First-principles data

According to rVV10, Co2NbZr2 [Immm] ((001) in-plane biaxial strain of +2.4%) has a mean density of states in a window of roughly ±0.2 eV centred on E_F of 0.897 states/eV per atom.
At the r²SCAN level, Sr3Hf3Sb2P4 [P-1] (on the lattice of Ba3Hf3Sb2P4) (remark: without LO-TO splitting) shows a maximum zone-center phonon frequency (no LO-TO splitting) of 294 1/cm.
At the GGA-PBEsol level, AlAuNb [I4mm] shows a minimum optical phonon frequency ω_min at the Γ point (imaginary modes negative) of 114.6 1/cm, a phonon-induced electrical resistivity parallel to the basal plane at 300 K of 35.35 μΩ-cm, a c-axis electron-phonon resistivity at 300 K of 82.29 μΩ-cm, an e-ph coupling constant of 0.768 and a mean free path l_e of conduction electrons at 300 K of 4.007 nm.
At the GGA-PBEsol level, Sc2BiSbO8 [Immm] shows an average electron effective mass of 0.28 m_e.
According to HSE06+D3, AuPS2 [Pm] ((100) in-plane biaxial strain of +2%) has a calculated band gap of 1.44 eV.
At the PET-OMat-S (machine-learned potential) level, InVZr2 [P4/mmm] (remark: without LO-TO splitting) shows a maximum zone-center phonon frequency (no LO-TO splitting) of 195 1/cm.
According to r²SCAN+SOC, L12 AlPt3 (under uniaxial strain of -1.5% in the [111] direction) has a mean density of states in a window of roughly ±0.2 eV centred on E_F of 0.606 states/eV per atom, an avg. Fermi velocity v_F of 3.671 10⁵ m/s, a ΔE vs. the undeformed cell of 3.317 meV/atom and a uniaxial stress σ (positive in tension) of -4.895 GPa.
According to GGA-PBEsol, AlGaO12Sc2W2 [P-3] (remark: without LO-TO splitting) has a maximum zone-center phonon frequency (no LO-TO splitting) of 809 1/cm.
At the r²SCAN level, BaNi3Zn2 [P6/mmm] shows a mean density of states in a window of roughly ±0.2 eV centred on E_F of 0.411 states/eV per atom, a Drude plasma energy ħω_p averaged over directions of 4.443 eV, a free-carrier plasma energy in the ab plane of 3.050 eV, an intraband plasma energy for polarisation parallel to the c axis of 6.373 eV, a mean ρ_0 × λ over crystal directions of 15.09 10⁻¹⁶ Ω m² and a basal-plane ρλ of 26.44 10⁻¹⁶ Ω m².
At the vdW-DF3-opt2 level, GaInPSb [R3m] (remark: doubtful: it includes the strain energy of another functional's geometry) shows an enthalpy of formation of -0.10 eV/atom.
According to HISS, Al6NbTa [P4/mmm] (remark: doubtful: the average over energy may be far from the value at the Fermi level itself, and can even change the other way) has a mean density of states in a window of roughly ±0.2 eV centred on E_F of 0.080 states/eV per atom.
At the r²SCAN level, Cd2MgO6W [R3] (shear strain of +4.5% between the [0001] and [11-20] directions) shows a ΔE vs. the undeformed cell of 5.148 meV/atom and a tangential stress of 3.156 GPa.
At the GGA-PBEsol level, HfIn4Sc3 [I4/mmm] shows a minimum optical phonon frequency ω_min at the Γ point (imaginary modes negative) of 61.00 1/cm.
According to rVV10, Br3ClTi [Cc] has a minimum optical phonon frequency ω_min at the Γ point (imaginary modes negative) of 31.08 1/cm.
According to HSE, SrPbTi2SnO8 [Cm] (remark: without LO-TO splitting) has a maximum zone-center phonon frequency (no LO-TO splitting) of 681 1/cm.
At the DFT-LDA level, SrCaAlGa [F-43m] shows a minimum optical phonon frequency ω_min at the Γ point (imaginary modes negative) of 92.99 1/cm.